crystal  space group  system  functional  remark  result  expt.
GaCl3  P-1  at 8 GPa  r²SCAN+rVV10  -  calculated minimum vertical band gap 3.753 eV  -
La4GeAsTe2  P2/m  -  r2SCAN meta-GGA  -  shortest Te nearest-neighbour distance 3.293 angstrom; maximum first-shell bond length around tellurium 3.322 angstrom  -
LiLu$_{2}$NbO$_{6}$  #14  -0.8% (010) biaxial strain  DFT (PBEsol)  -  strain energy E$_{s}$ 0.733 meV/atom; mean in-plane normal stress in the tension-positive convention -1.308 GPa  -
Ru$_{2}$NiAl$_{2}$  #107  -  WC  -  electronic DOS in a window of about ±0.2 eV centered on the Fermi energy 1.103 states/eV per atom  -
ZrNbF$_{6}$  #225  -  DFT (PBEsol)  doubtful: a missing or small moment may come from starting with too little spin, or none  electronic DOS in a window of about ±0.2 eV centered on the Fermi energy 1.035 states/eV per atom  -
LaAu$_{2}$Li$_{2}$  #139  -0.8% (001) biaxial strain  r2SCAN meta-GGA  -  ε$_{zz}$ (z normal to the (001) plane) 0.822 %  -
Ni$_{2}$Se$_{3}$  #63  -  B3PW91  -  calculated band-gap energy 1.68 eV  -
Ba$_{2}$PtNiO$_{6}$  #225  -  r2SCAN meta-GGA  -  volume per atom 13.0 A^3/atom  -
FeNi$_{5}$As  #123  at 7.5 GPa  PBEsol+DMFT  -  calculated band-gap energy 0.00 eV  -
Y$_{6}$FeAs$_{2}$  #189  -  HSE12  -  calculated band-gap energy 0.00 eV  -
CuGePSe  R3m  +0.75% biaxial strain in the (10-10) plane  HSE06 hybrid DFT  -  electronic DOS in a window of about ±0.2 eV centered on the Fermi energy 0.034 states/eV per atom  -
MgCd$_{3}$S$_{2}$TeSe  #6  -  PET-OMat-S (machine-learned potential)  without LO-TO splitting  highest optical phonon frequency at Γ 303 cm-1  -
C$_{16}$Co$_{3}$CrNO$_{14}$  #11  -  DD-RSH-CAM  -  calculated minimum vertical band gap 5.044 eV  -
ScPt6Cd  P4/mmm  -  SevenNet-l3i5 (machine-learned potential)  -  C$_{44}$ 70.40 GPa; Poisson's ratio (Voigt–Reuss–Hill average) 0.360; speed of sound (longitudinal, polycrystalline) 4.043 km/s; transverse elastic wave velocity in the polycrystal 1.889 km/s; Debye characteristic temperature from elastic data 249.2 K  -
C5RuSe5  C2/c  at 4 GPa  r²SCAN+rVV10  -  volume per atom 20.2 A^3/atom  -
VCr2Mn3  P4/mmm  +1.12% shear strain between [001] and [110]  DFT (PBEsol)  -  electronic DOS in a window of about ±0.2 eV centered on the Fermi energy 1.339 states/eV per atom; strain energy E$_{s}$ 0.482 meV/atom; shear component of the stress tensor 1.253 GPa  -
Sc2PdCu2  I4/mmm  -  PET-MAD-S 1.6 (machine-learned potential)  -  volume per atom 16.1 A^3/atom  -
HfCrRuAl  F-43m  spins parallel  HSE06 hybrid DFT  -  total magnetic moment per atom 0.75 μB per atom  -
rutile SnO2  P42/mnm  +3% biaxial strain in the (100) plane, other dimensions held  AM05  doubtful: the gap is so narrow that the bands may be inverted  electron effective mass m* 0.14 m₀  unstrained SnO2 (rutile, P42/mnm): electron mass 0.24 m_e
ordered CdS$_{0.25}$Te$_{0.75}$  #156  -  HSE06 hybrid DFT  -  calculated minimum vertical band gap 1.107 eV  -
Rb$_{2}$SrZn$_{2}$S$_{4}$  #12  constrained to the Cs$_{2}$SrZn$_{2}$S$_{4}$ lattice  vdW-DF2  -  calculated minimum vertical band gap 1.700 eV  -
K$_{2}$Au$_{2}$TiTe$_{4}$  #21  -  PET-MAD-S 1.6 (machine-learned potential)  without LO-TO splitting  highest optical phonon frequency at Γ 281 cm-1  -
KO$_{2}$Cl  #63  -  DFT (PBEsol)  -  bulk elastic modulus 21 GPa  -
InAl$_{3}$N$_{2}$P$_{2}$  #35  constrained to the InAl$_{3}$N$_{2}$As$_{2}$ lattice  DFT (PBEsol)  -  mean NN distance 2.112 angstrom; mean distance between the phosphorus site and the 4 closest atoms 2.449 angstrom  -